First-principles data

formula	symmetry	case	theory	E_form [eV/atom]	experiment
As3Cs3Na2Ti	C2/m, monoclinic	-	DFT (PBE)	-0.58	-
ISbTh	F-43m, cubic	-	r²SCAN+rVV10	-0.86	-
Ca4MnO5	R-3m, rhombohedral	-	r2SCAN meta-GGA	-2.93	-
BaPo2Ra	P-3m1, trigonal	-	r2SCAN meta-GGA	-1.76	-
TeZr	P-6m2, hexagonal	-	r2SCAN meta-GGA	-1.04	-
AgFPoSr	P4/nmm, tetragonal	-	r²SCAN+rVV10	-2.03	-
Ca2Li2O4Sr	R-3m, rhombohedral	-	r2SCAN meta-GGA	-2.72	-
CdCsKO2	C2/c, monoclinic	-	r2SCAN meta-GGA	-1.27	-
CNbSeTi	P6_3mc, hexagonal	treated as non-magnetic	DFT (PBE)	-0.90	-
C6H4O2NCl	P1, triclinic	-	r²SCAN+D4	-0.30	-
CuNi2O3	C2, monoclinic	-	r²SCAN+U	-1.07	-
RbReO4	I41/a	-	r2SCAN meta-GGA	-2.05	formation enthalpy = -256.9 kcal/mol (298 K)
Sr(OH)F	Cm	-	r²SCAN+rVV10	-2.83	-
calcite-type AlBO3	R-3c, rhombohedral	-	HSE06 hybrid DFT	-2.83	-
Cs2MgO6Te2	R-3m, rhombohedral	-	r²SCAN+rVV10	-1.77	-
Ca2O6RuY	P1, triclinic	-	r2SCAN meta-GGA	-2.73	-
KTaO2	R-3m	-	r²SCAN+rVV10	-2.34	-
AlLa	Pm-3m, cubic	-	DFT (PBE)	-0.35	-
K2MgS5Sc2	P3m1, trigonal	-	r²SCAN+rVV10	-1.96	-
ThNi9Si4	I4/mcm	-	r2SCAN meta-GGA	-0.60	-
AlLi3O5Si	Cm, monoclinic	-	r2SCAN meta-GGA	-2.73	-
Cl6MnPdTl2	C2, monoclinic	-	r²SCAN+U	-1.17	-
P2Ru2Sr	I4/mmm, tetragonal	-	r²SCAN+rVV10	-1.03	-
IO4PaPb2	P4/mmm, tetragonal	-	r²SCAN+rVV10	-2.40	-